We ran DFT (PBEsol) on neutral Si on the Ge site (Si_Ge) (site 1 of 3) in TaSi₅Ge₆ (No. 115) (24-site supercell, all Δμ = 0 relative to the elemental phases) and found that its ΔEf is -0.08 eV.
We ran PET-OMat-S (machine-learned potential) on neutral interstitial C (Cᵢ) in Mo₂CB (No. 166) (28-site supercell, all Δμ = 0 relative to the elemental phases) and found that its ΔEf is 1.41 eV.
When neutral Ge on the Si site (Ge_Si) (site 2 of 3) in Si₃C₂Ge (No. 4) (24-site supercell, all Δμ = 0 relative to the elemental phases) is calculated with r2SCAN meta-GGA, the ΔEf is 0.82 eV.
We ran DFT-LDA on neutral Sn on the Se site (Sn_Se) (site 1 of 2) in Pb₃Sn₂S₃Se₂ (No. 8) (30-site supercell, all Δμ = 0 relative to the elemental phases) (remark: doubtful: it includes the strain energy of another functional's geometry) and found that its ΔEf is 2.38 eV.
When a neutral Al vacancy (V_Al) (site 2 of 2) in ScAlN₂ (No. 12) (24-site supercell, all Δμ = 0 relative to the elemental phases) is calculated with r2SCAN meta-GGA, the ΔEf is 8.18 eV.
We ran PET-OMat-S+D3(BJ) (machine-learned potential) on a neutral In vacancy (V_In) in InGa₂P₂As (No. 8) (36-site supercell, all Δμ = 0 relative to the elemental phases) and found that its ΔEf is 3.64 eV.
When a neutral Ge vacancy (V_Ge) (site 2 of 2) in HfZrGe₂O₈ (No. 82) (24-site supercell, all Δμ = 0 relative to the elemental phases) is calculated with DFT (PBE), the ΔEf is 10.49 eV.
When a neutral S vacancy (V_S) (site 1 of 3) in Mo₄S₃Se₅ (No. 156) (36-site supercell, all Δμ = 0 relative to the elemental phases) is calculated with r²SCAN+D3(BJ), the ΔEf is 3.52 eV.
We ran DFT (PBE) on a neutral Li interstitial in monoclinic InGaO3 (C2/m) (30-atom cell, from the pure elements) and found that its ΔEf is -0.84 eV.
When a neutral Sn vacancy (V_Sn) in romarchite (tin(II) oxide) (in-plane strain: +0.5% biaxial, plane: (001), cell size: 32 atoms, μ_O at the O-rich limit) is calculated with vdW-DF-cx (remark: doubtful: it includes the strain energy of another functional's geometry), the ΔEf is -0.06 eV.
When a neutral Al vacancy in GaAl3N4 (P-43m) (32-atom cell, from the pure elements) is calculated with PBE+rVV10L (remark: doubtful: it includes the strain energy of another functional's geometry), the ΔEf is 9.16 eV.
When a neutral interstitial O atom (Oᵢ) in B1 lead monotelluride (32-atom simulation cell, Pb-rich chemical potentials) is calculated with MACE-MPA-0 (machine-learned potential), the ΔEf is -0.83 eV.
When a neutral interstitial F atom (Fᵢ) in gallium monoarsenide (No. 119) (in-plane strain: +1% biaxial, plane: (001), cell size: 32 atoms, μ_As at the As-rich limit) is calculated with DFT (PBE) (remark: doubtful), the ΔEf is -0.96 eV.
When a neutral Mg vacancy (V_Mg) in B2 MgLu (No. 221) (32-atom simulation cell, Mg-rich chemical potentials) is calculated with DFT-LDA, the ΔEf is 1.61 eV.
When neutral interstitial Zn (Znᵢ) in ScZnAlO₄ (No. 160) (28-site supercell, all Δμ = 0 relative to the elemental phases) is calculated with DFT-LDA (remark: doubtful: it includes the strain energy of another functional's geometry), the ΔEf is 4.42 eV.
When a neutral Li vacancy (V_Li) in lithium fluoride (54-atom simulation cell, Li-rich chemical potentials) is calculated with DFT (PBE), the ΔEf is 6.61 eV.